r2SCAN ΔSCF on r2SCAN+rVV10 geometries predicts that a C atom (in C2H5; bonded to 3 H and C) of reacted C2H4 (turned into C2H5 (with H from the slab, on Si)) on hydrogen-terminated silicon (110) with one hydrogen atom on each outermost silicon atom (0.80 nm⁻² coverage) (remark: not checked against measurements; other products may be lower) has a C 1s binding energy minus that of C bonded to 2 H and C in gaseous C₂H₄ of -1.40 eV, a C 1s chemical shift in the initial-state approximation, referenced to carbon bonded to 2 H and one C in the free C₂H₄ molecule of 0.12 eV and a C 1s final-state shift vs. C with 2 H and one C as nearest neighbors in C₂H₄ vapor of -1.52 eV.
r2SCAN+rVV10 predicts that the reaction CH3* + H* → CH4(g) (recombinative desorption) at the two atoms of one dimer (Si-CH3 and Ge-H) on otherwise Cl-terminated Si(001)-(2×1) (2.36 nm² supercell) (remark: its k-points omit Γ, so the gap may be too wide; other bonds change too; the surface rearranged as it relaxed) has an energy of the slab's highest occupied state with respect to vacuum after reaction and desorption of any gaseous byproduct of -6.19 eV and a slab LUMO energy relative to vacuum after the reaction step (any gaseous product removed) of -4.97 eV.
ωB97M-V//r2SCAN+rVV10 predicts that the reaction O-H* + MoOF4 → O-MoF4(OH)* on amorphous SiO2 with 4.1 OH per nm² (1.45 nm² cell) (remark: not checked against measurements; one patch of a glass that a learned potential made; the slab has a lower form) has an energy change of reaction from isolated reactants to adsorbed products of -0.07 eV.
r2SCAN + Boltzmann transport with a constant mean free path gives rock-salt LaS (Fm-3m) (r2SCAN structure) (remark: this method missed its lab check; without dispersion, so weakly bound layers or chains may lie too far apart) an effective carrier density derived from the magnitude of the averaged Hall coefficient at 295 K of 2.32 ×10²² cm⁻³ and a Hall mobility at 295 K divided by the mean free path in nm of 2.36 cm²/(V s).
HSE06-D3(BJ)//r2SCAN+rVV10 gives the reaction C4H12NSi* + H2 → C4H13NSi + H* at a full inhibitor layer of bis(dimethylamino)dimethylsilane (bound by SiMe2(NMe2)2 + H* → SiC4H12N* + C2H7N; 1.7 per nm²) on a-HfO₂ (6.7 OH/nm²) (1.19 nm² supercell) (remark: r2SCAN+rVV10 missed its lab check on layers' densities and losses; from a constrained structure, not a true saddle; one patch of a glass that a learned potential made) an activation energy Ea referenced to the adsorbed state of 2.74 eV and a transition-state energy relative to the separated reactants of 2.65 eV.
r2SCAN+rVV10//rev-vdW-DF2 gives the SiF(CH₃)₃ adsorbate on Ir(111) (remark: the same calculation in rev-vdW-DF2 missed its lab check on binding energies) a Gibbs free energy change on adsorption (harmonic) at 200 °C and 10 Pa of 0.55 eV, a Gibbs free energy change on adsorption (harmonic) at 300 °C and 10 Pa of 0.77 eV and a Gibbs free energy change on adsorption (harmonic) at 400 °C and 10 Pa of 0.98 eV.
RPBE predicts that Li2MgIn (Fm-3m) has a cell parameter a of 6.819 Å.
r2SCAN+rVV10 predicts that a F-on-Se substitution in 2H-molybdenum(IV) selenide has a number of singly occupied orbitals in the +1 charge state of 0.0, a number of singly occupied orbitals in the 0 charge state of 1, a number of singly occupied orbitals in the -1 charge state of 0.0 and an on-site magnetic moment of F in the 0 charge state, integrated over the PAW sphere of 0.04 Bohr magnetons.